Simulation summary

| Compound | Space group | System | Functional | Remark | Result |
|---|---|---|---|---|---|
| InAlGa2Sb4 | Pmm2 | - | PBE | - | formation energy -0.14 eV per atom |
| In4N3Sb | Pmm2 | - | LDA | - | V/N 18.7 Å^3/atom |
| BiSbSe2Te | R3m | sheet, 2 layers | PBE+D3(BJ) | - | energy of cleavage 0.43 J/m² |
| Sb2Te3 | Immm | bismuth at the tellurium position (site 2 of 4), x_Bi = 8.33% | PBEsol | - | N(E) within ~0.4 eV of EF 0.575 states/eV per atom |
| WSiC2 | P63mc | Bi substituting for Si, 1 in 8 | PET-OMAD-S (machine-learned potential) | - | energy of substitution 4.10 eV |
| GeS | - | two-dimensional crystal | PBEsol | doubtful: it relaxed to a cell whose proportions differ from the given one's by over 8% | highest zone-center phonon frequency of the computed cell 328.3 1/cm |
| B1 NbC | - | (001) face, thickness t = 11.2 Å | r²SCAN | - | N(E) within ~0.2 eV of EF 0.339 states/eV per atom |
| MoAlB MAB phase | Cmcm | (001) face, thickness t = 6.2 Å | PBEsol | - | mean distance to the closest neighbouring atom 2.153 Å; separation of the film's two opposite outermost atomic planes 4.854 Å; separation of the closest pair of atoms 1.758 Å |